[ωB97M-V//ωB97X-D3(BJ)] gaseous NbF5(SMe2), name: (dimethyl sulfide)pentafluoroniobium: Nb 4d character of the added electron's orbital in the geometry-optimised anion = 70 %, F 2p character of the added electron's orbital in the geometry-optimised anion = 19 %, fraction of the relaxed anion's excess-electron orbital outside the occupied free-atom shells = 9 %, RMS radius of the excess-electron orbital in the relaxed anion = 1.4 angstrom